Calculations on the (11-20) rhombohedral calcium mercury bromide CaHgBr2 surface (R-3m) (6.2 Å thick layer) with GGA-PBEsol yield a surface energy γ of 0.21 J/m2. Calculations on the (11-20) trigonal Ba-Sr-Pt compound BaSrPt surface (P3m1) (11.0 Å thick layer) with GGA-PBEsol yield a surface energy γ of 0.59 J/m2. Calculations on the (100) surface of MgY2Ga2 (P4/mbm) (7.3 Å film) with DFT-LDA (remark: doubtful: it includes the strain energy of another functional's geometry) yield a surface energy γ of 1.53 J/m2. With HSE06 hybrid DFT, we obtain for the (010) orthorhombic ordered Ga0.5Al0.5N surface (Pna21) (9.4 Å thick layer) a surface energy γ of 2.16 J/m2. With r2SCAN meta-GGA, we obtain for the (10-10) wurtzite BP surface (P63mc) (11.0 Å thick layer) a surface energy γ of 1.60 J/m2. Calculations on the (100) monoclinic ordered Rb0.5K0.5BiO2 surface (C2) (13.1 Å thick layer) with r2SCAN meta-GGA yield a surface energy γ of 0.46 J/m2. With DFT-LDA, we obtain for the (001) surface of Ag3Al (C2/c) (9.4 Å film) (remark: doubtful: it includes the strain energy of another functional's geometry) a surface energy γ of 1.14 J/m2. With PET-OMat-S (machine-learned potential), we obtain for the (11-20) rhombohedral ordered Mg0.5Cd0.5Te surface (R3m) (11.4 Å thick layer) a surface energy γ of 0.25 J/m2. Calculations on the (110) tetragonal Sr-Ag-Ga compound Sr2AgGa surface (P4/mmm) (10.8 Å thick layer) with HSE06 hybrid DFT (remark: doubtful: it includes the strain energy of another functional's geometry) yield a surface energy γ of 0.45 J/m2. Calculations on the (100) tetragonal Pt-Cu compound PtCu3 surface (I4/mmm) (9.3 Å thick layer) with r2SCAN meta-GGA yield a surface energy γ of 1.90 J/m2. Calculations on the (101) surface of Tl2SeI4 (I4/mmm) (17.6 Å film) with HSE06 hybrid DFT yield a surface energy γ of 0.04 J/m2. With mBEEF, we obtain for the (110) surface of HfPdNi (I4mm) (11.6 Å film) (remark: doubtful: it includes the strain energy of another functional's geometry) a surface energy γ of 1.52 J/m2.